Computed values

Compound  Space group  System  Theory  Remark  Result
AgF2  P21/c  (001) plane strained biaxially by +1%  AM05  -  DOS within ~0.2 eV of EF 0.445 states/eV per atom
Ti4N2AsSb  P-6m2  -  GGA-PBEsol  -  DOS within ~0.2 eV of EF 0.507 states/eV per atom; modulus of rigidity (Hill average) 81.65 GPa; polycrystalline Young's modulus (Hill) 211.8 GPa; C11 257.7 GPa; C12 147.4 GPa; C13 118.7 GPa
GeSb2Se2Te2  R-3m  -  r²SCAN  -  DOS within ~0.2 eV of EF 0.108 states/eV per atom
TaAlC2  P4/mmm  with the lattice vectors of HfAlC2  r²SCAN-L  -  DOS within ~0.2 eV of EF 0.237 states/eV per atom; average band velocity magnitude at EF 4.788 10⁵ m/s
Pt7Ag  Fm-3m  with the lattice vectors of Pt7Ni  GGA-PBEsol  doubtful  DOS within ~0.2 eV of EF 1.239 states/eV per atom
Hf3CN2  P-62m  with the lattice vectors of Nb3CN2  TM  -  DOS within ~0.2 eV of EF 0.626 states/eV per atom
α-Pt2Si  -  strained +3.6% in shear between [110] and [001]  GGA-PBEsol  -  DOS within ~0.2 eV of EF 0.249 states/eV per atom; average band velocity magnitude at EF 10.40 10⁵ m/s; energy relative to the unstrained structure 3.852 meV per atom; shear component of the stress tensor 2.223 GPa
TiPt6Pd  P4/mmm  (001) plane strained biaxially by +2%  r²SCAN  -  DOS within ~0.2 eV of EF 0.897 states/eV per atom; mean in-plane stress σ∥ (positive = tensile) 4.914 GPa
LaFe2SbAs  Cmcm  -  GGA-PBEsol  -  DOS within ~0.2 eV of EF 0.953 states/eV per atom; spin polarization ratio near the Fermi energy -49.11 %; highest spin magnetic moment among all atomic sites 1.830 μ_B
Hf4Fe  I4/m  at 6 GPa  AM05  -  DOS within ~0.2 eV of EF 1.064 states/eV per atom; spin polarization ratio near the Fermi energy 2.60 %; highest spin magnetic moment among all atomic sites 0.213 μ_B
MoVB4  P6/mmm  -  r²SCAN+SOC  -  DOS within ~0.2 eV of EF 0.383 states/eV per atom
VSiSb  P4/nmm  with the lattice vectors of NbSiSb  DFT-LDA  -  DOS within ~0.2 eV of EF 0.352 states/eV per atom